When BiCu₂SbS₂F₄ [Amm2, No. 38] is calculated with PBEsol (remark: doubtful: the cell and its end members may not have kept one structure), the E_mix (ref. CuBiSF₂ and CuSbSF₂, both Cmcm) is 3.217 meV/atom.